Calculated properties

[r2SCAN, harmonic] NiAs-type RhBi, at: M: lowest zone-centre optical mode frequency calculated with r2SCAN (negative if imaginary) = 98 cm-1, highest optical phonon frequency at the Gamma point calculated with r2SCAN without LO/TO splitting = 198 cm-1, lowest r2SCAN vibrational frequency among modes that double the unit cell (negative for an imaginary mode) = -19 cm-1, max. imag. phonon freq. (r2SCAN, listed as negative, 0 if none) = -19 cm-1, r²SCAN maximum phonon frequency ω_max = 201 cm-1, frequency of the lowest phonon branch at M calculated with the r²SCAN functional (negative values denote imaginary frequencies) = -19 cm-1